Computed values

According to PBEsol (partly with r²SCAN force constants) + T-matrix and Boltzmann transport, a substitutional N impurity at the O site (N_O) in cubic magnesium monoxide (space group #225) (charge state +1, 2 unpaired electrons, free-carrier scattering neglected, defect concentration 1 × 10²⁰ cm⁻³) (remark: the same calculation in r2SCAN missed its lab check on dopants that give free carriers; leaves out scattering by the defect's spin or reorientation; sensitive to a small gap between the defect's levels) has a κ_L (300 K, defect mass perturbation only) of 54.1 W/m-K.
At the r2SCAN meta-GGA level, a F–O defect pair (F_i–O_C) in 4H-carborundum (space group #186) (lowest-energy configuration for each charge state) (remark: not checked against measurements) shows a (1+/0) level relative to the valence band maximum of 2.33 eV, a rate of change with pressure of E_T − E_V for the (+1/0) level of 8 meV/GPa and a ∂(E_CBM − ε(+1/0))/∂P of -5 meV/GPa.